Calculated properties

Hg₃Te₅Zn₂ (Cm), Se_{Te} (site 4 of 5), 1 in 15
functional: DFT (r2SCAN)
substitution energy: -0.1 eV

BBr₃Cl₂Sc₄ (P-1), S_{Br} (site 1 of 2), 1 in 9
functional: hybrid DFT (HSE06)
remark: doubtful: it includes the strain energy of another functional's geometry
substitution energy: -0.3 eV

CsNO₂ (P3₁21), Rb_{Cs}, 1 in 9
functional: r2SCAN+rVV10
remark: doubtful: it includes the strain energy of another functional's geometry
substitution energy: 0.1 eV

S₄Sc₃ (Cmmm), Lu_{Sc} (site 2 of 2), 1 in 12
functional: MACE-MPA-0 (machine-learned potential)
substitution energy: -0.3 eV

Bi₂Pd₆Sn (Cm), Sb_{Sn}, 1 in 4
functional: r2SCAN+D3(BJ)
remark: doubtful
substitution energy: 0.4 eV

Ag₅O₆Pb₂ (P-31m), Bi_{Ag} (3-fold site), 1 in 10
functional: hybrid DFT (HSE06)
remark: doubtful: it includes the strain energy of another functional's geometry
substitution energy: -0.3 eV

Fe3Ni13 (P-6m2), Au substituting for Ni (next to 12 Ni), 1 in 39
functional: DFT (PBEsol)
substitution energy: 0.5 eV

Ag₂CuPTe₄ (I-4), Cd_{Ag} (site 2 of 2), 1 in 8
functional: DFT (PBEsol)
substitution energy: -0.3 eV

Al₂Cu₂Ni (R-3m), Co_{Ni}, 1 in 7
functional: PET-OMat-S (machine-learned potential)
substitution energy: 0.4 eV

In7P6As (R3m), Pb substituting for In (site 2 of 7), 1 in 21
functional: DFT (PBEsol)
remark: doubtful
substitution energy: 1.3 eV

AsIn₅P₂Sb₂ (Cm), Si_{P}, 1 in 6
functional: MACE-MPA-0 (machine-learned potential)
substitution energy: 1.1 eV

Pd2Ge (P31m), Sb substituting for Ge (site 2 of 2), 1 in 9
functional: DFT (PBEsol)
substitution energy: 0.3 eV

Mg2YIn3 (C2/m), Sn substituting for In (next to 4 In, 4 Mg and 4 Y), 1 in 18
functional: mBEEF
remark: doubtful: it includes the strain energy of another functional's geometry
substitution energy: -0.2 eV

Mo₂STe₃ (P-6m2), W_{Mo} (site 1 of 3), 1 in 12
functional: r2SCAN+rVV10
substitution energy: 0.3 eV

cubic BaNbO₃, W_{Nb}, 1 in 7
functional: r2SCAN+SOC
remark: doubtful: it includes the strain energy of another functional's geometry
substitution energy: 2.7 eV

HfTe₅ (Cmcm), W_{Hf}, 1 in 6
functional: DFT (r2SCAN)
remark: doubtful: it includes the strain energy of another functional's geometry
substitution energy: 3.8 eV